Simulation summary

zinc-blende GeSi [F-43m, No. 216], Gd on the Si site
functional: r2SCAN meta-GGA
distance from the Gd atom to its nearest neighbour, Ge (charge +1): 2.70 Å
displacement of the Gd atom from the lattice site (charge +1): 1.06 Å
distance from the Gd atom to its nearest neighbour, Ge (charge 0): 2.71 Å
displacement of the Gd atom from the lattice site (charge 0): 1.05 Å
distance from the Gd atom to its nearest neighbour, Ge (charge -1): 2.73 Å
displacement of the Gd atom from the lattice site (charge -1): 1.06 Å

Os2Al3 [I4/mmm], 0.2 at.% excess Al
functional: r²SCAN + dilute-defect thermodynamics
remark: this method missed its lab check on diffusion in compounds; uses lower magnetic states in which it wasn't relaxed
effective activation energy at 300 °C of diffusion by the Al vacancy, formation plus migration (in the basal plane): 4.06 eV
effective activation energy at 300 °C of diffusion by the Al antisite-vacancy pair, formation plus migration (in the basal plane): 3.02 eV
effective activation energy at 300 °C of diffusion by the Os antisite-vacancy pair, formation plus migration (in the basal plane): 6.78 eV
effective activation energy at 300 °C of diffusion by the Al interstitial, formation plus migration (in the basal plane): 4.73 eV

the reaction SiH3N(CH3)2* → N(CH3)2* + SiH3* on Si-terminated Mo3Si(110)
functional: RPBE//rev-vdW-DF2
remark: the barrier may be too low, as DFT didn't follow the whole path
activation barrier from the adsorbed reactant: 1.60 eV
energy of the transition state relative to the gas-phase reactant: 0.49 eV

wurtzite ZnO [P63mc], Al on Zn's site next to N on O's site, charge 0, atom: Al with 1 N at 1.81 Å and 3 O at 1.81 Å, part of the defect
functional: r²SCAN ΔSCF
remark: such values missed their lab check, which had only other elements
core-level Al 2p binding-energy shift (relative to Al on Zn's site at charge +1): -1.15 eV
initial-state part of the Al 2p shift (relative to Al on Zn's site at charge +1): -1.00 eV
final-state (screening) part of the Al 2p shift (relative to Al on Zn's site at charge +1): -0.15 eV

a-In-Ga-O (cation ratio In:Ga = 1:1), Ga atom (bonded to 4 O; 3.44 Å from the defect) at interstitial H (charge -1; as a hydroxyl; nearest metals In at 2.6 Å, In at 2.7 Å, Ga at 2.8 Å, In at 2.8 Å and In at 3.0 Å)
functional: HSE06 on r²SCAN geometries
remark: such values missed their lab check; a learned potential made the glass; the structure isn't a minimum in HSE06; metals trap two of the electrons, and in HSE06 such forms are almost never as stable as charge +1; includes a lasting rearrangement of the glass
quadrupole coupling C_Q of ⁷¹Ga: 20.8 MHz

Si2Cl6 adsorbed on hydroxylated monoclinic ZrO2(-111), with 4.5 bridging OH per nm², coverage 0.75 per nm², intact
functional: r²SCAN+rVV10
remark: not checked against measurements; partly dissociated, with a bond stretched by over 18%; a bond of the surface opens
adsorption energy (negative if bound): -2.53 eV

gaseous Si(O)H(OH)⁺, doublet, cation of: hydrido(hydroxo)oxosilicon
functional: ωB97X-D3(BJ)
Hirshfeld spin population on the lone H on the central Si: 0.01
Hirshfeld spin population on the hydroxo ligand: 0.02

bare Ta(110) slab, C atom (in CH3O; bonded to 3 H and O) of reacted MeOH (split into CH3O (on Ta) and H (on Ta)), θ = 0.81 nm⁻²
functional: r²SCAN ΔSCF on r²SCAN+rVV10 geometries
remark: not checked against measurements; other products may be lower
core-level C 1s binding-energy shift (relative to C bonded to 3 H and O in gaseous MeOH, after adding the adsorbate-free surface's work function): -1.30 eV
initial-state part of the C 1s shift (relative to C bonded to 3 H and O in gaseous MeOH, after adding the adsorbate-free surface's work function): 1.61 eV
final-state (screening) part of the C 1s shift (relative to C bonded to 3 H and O in gaseous MeOH, after adding the adsorbate-free surface's work function): -2.91 eV

SiH2(NMe2)2 adsorbed on α-cristobalite SiO2(101) with 4.9 single silanols per nm², adsorbed without dissociation, 0.61/nm²
functional: rev-vdW-DF2//r²SCAN+rVV10
remark: the same calculation in r2SCAN+rVV10 missed its lab check
adsorption energy (negative if bound): -0.88 eV

otherwise H-covered Si(001)-2×1, with one As atom just under the site, reaction Cl* + H* → HCl(g) (recombinative desorption) at the two atoms of one dimer (Si-Cl and Si-H), 2.36 nm² cell
functional: r²SCAN+rVV10
remark: this method missed its lab check on barriers
activation barrier: 2.08 eV
reverse barrier (from the adsorbed products): 0.10 eV

the gas-phase reaction Ti(NHEt)(NMe2)3 → Ti(NMe2)3 + NHEt
functional: a collision-limit estimate on ωB97M(2)//PBE0-D3(BJ)
remark: not checked against measurements
log10 of an upper bound on the high-pressure rate constant in s⁻¹ (200 °C): -20.7
log10 of an upper bound on the high-pressure rate constant in s⁻¹ (300 °C): -13.6
log10 of an upper bound on the high-pressure rate constant in s⁻¹ (400 °C): -8.7

α-OSn [P4/nmm, No. 129], interstitial Al, each chemical potential set to the energy per atom of the pure element
functional: r²SCAN+rVV10 with HSE06 band edges
remark: an unsure finite-size correction; a lower state may be missing; not checked against measurements
formation energy with Fermi level in mid gap: 0.35 eV
most stable charge with Fermi level in mid gap: 1 e

surface reaction CH3C(CH2)(CH3)NH2_ads → CH3C(CH)(CH3)NH2_ads + H_ads on single-crystal Cu(111)
functional: RPBE//rev-vdW-DF2
remark: not checked against measurements
reaction energy (each species adsorbed separately): 0.77 eV

YNi2B2C [I4/mmm], r2SCAN structure
functional: r2SCAN meta-GGA
ballistic conductance per area (across the (001) plane): 0.671 ×10¹⁵ S/m²
ballistic conductance per area (across the (100) plane): 0.759 ×10¹⁵ S/m²
ballistic conductance per area (across the (110) plane): 0.807 ×10¹⁵ S/m²
ballistic conductance per area (across the (101) plane): 0.763 ×10¹⁵ S/m²
ballistic conductance per area (across the (111) plane): 0.797 ×10¹⁵ S/m²

reaction tmm* + O* → CH2C(CH)CH2* + OH* on Ru(10-11), tmm: trimethylenemethane
functional: harmonic transition-state theory on optB88-vdW//rev-vdW-DF2
remark: the same calculation in rev-vdW-DF2 missed its lab check on barriers
log10 of the forward rate constant in s⁻¹ (200 °C, per site at unit coverages): -1.7
log10 of the forward rate constant in s⁻¹ (300 °C, per site at unit coverages): 0.9
log10 of the forward rate constant in s⁻¹ (400 °C, per site at unit coverages): 2.7
log10 of the backward rate constant in s⁻¹ (300 °C, per site at unit coverages): 4.9

the transition state of the gas-phase reaction Si(CH3)3(NHSi(CH3)3) + Si(NH2)4 → Si(CH3)3(NH2) + Si(CH3)3(NHSi(NH2)3), singlet path; second reactant: a molecular model of an amino group; surface modeled: silicon nitride
functional: ωB97X-D3(BJ)
Si-N distance (shorter breaking bond): 1.83 Å
Si-N Mayer bond order (shorter breaking bond): 0.81
Si-N distance (longer breaking bond): 1.86 Å
Si-N Mayer bond order (longer breaking bond): 0.93
Si-N distance (shorter forming bond): 2.01 Å
Si-N Mayer bond order (shorter forming bond): 0.58

Cl on O's site in amorphous In-Zn oxide (In:Zn = 1:2), charge +1, as a chloride ion, with Cl bonded to Zn at 2.33 Å, In at 2.56 Å, Zn at 2.64 Å
functional: r2SCAN meta-GGA
remark: a learned potential made the glass; a lower form of another sort isn't counted
highest harmonic wavenumber of the defect's atoms, with the host held: 279 cm-1
Bader charge of that Cl: -0.64 e

cleavage of hydrogen from surface-bound SiH3N(CH3)2, with SiH2N(CH3)2 and H both staying adsorbed, on CoSi2(111) terminated by silicon
functional: RPBE//rev-vdW-DF2
remark: not checked against measurements
reaction energy (each species adsorbed separately): -1.11 eV

clean MgO(100) surface, C atom (bonded to 3 H and Si; one of 3 alike) of intact adsorbed SiMe3Cl, θ = 0.71 nm⁻²
functional: PBEsol ΔSCF on r²SCAN+rVV10 geometries
remark: its lab check passed, but had no case like this; at best metastable, as a reacted form is lower
core-level C 1s binding energy (from the vacuum level of the adsorbate-free surface, calibrated to one measured line): 289.40 eV

isolated system of one neutral calcium atom and one neutral titanium atom, for the lowest-energy unrestricted determinant found
functional: scalar-relativistic r²SCAN
expectation value of S² (1.1 Å apart): 6.01
expectation value of S² (1.2 Å apart): 6.01
expectation value of S² (1.3 Å apart): 6.01
expectation value of S² (1.4 Å apart): 6.01
expectation value of S² (1.5 Å apart): 6.02
expectation value of S² (1.6 Å apart): 6.04

AlC3Nb4 MAX phase, structure optimized with r2SCAN
functional: HSE06 hybrid DFT
mean Fermi velocity: 5.02 ×10⁵ m/s

AlSb [F-43m, No. 216], interstitial Mg
functional: r²SCAN+rVV10 with HSE06 band edges
remark: a lower state may be missing; the guest may have taken a host atom's site; such peaks were too low in GaN
emission peak if radiative (hole capture at charge 0): 0.44 eV

Langmuir–Hinshelwood step Al(CH3)3Cl* + WOCl3* → Al(CH3)2Cl* + WO(CH3)Cl3* on W(110)
functional: RPBE//rev-vdW-DF2
remark: a bond is so stretched that an adsorbate may be little more than its pieces; the barrier may be far too high, as the path may not begin at the reactant's lowest pose; only an estimate, as no saddle converged; further bonds break past the saddle
activation barrier from the separately adsorbed reactants: 2.98 eV

gas-phase reaction [GaMe2(SH)]2 → 2 GaMe2(SH)
functional: ωB97M(2)//PBE0-D3(BJ)
remark: not checked against measurements
dissociation enthalpy at 298 K: 121.1 kJ/mol